crystal, space group, case, theory, remark, work function Φ [eV]
Y₈RuCu₂, -, "film with its surfaces parallel to the (110) planes, thickness ≈ 10 Å, indices referred to the ordered cell", PBEsol+SOC, -, 3.03
Sr4RhAg, C2/c, "(110) surface, 14.3 Å film", PBEsol, -, 2.79
(101̄0) Ru₅Ni surface, R32, 5.3 Å thick, PBEsol, -, 4.64
(0001) Co₃Sn₄ surface, R3̄m, 8.8 Å thick, LDA, -, 4.30
TaMoS2Te2, -, "Sc substituting for Ta in a sheet, 1 in 6", r²SCAN, doubtful, 4.89
(001) Sc₃Se surface, Cmcm, 4.2 Å thick, LDA, -, 3.15
(110) TaAu₅ surface, C2/m, 11.1 Å thick, HSE06, -, 4.94
(110) Heusler GdPd₂In surface, -, 9.5 Å thick, r²SCAN, -, 3.32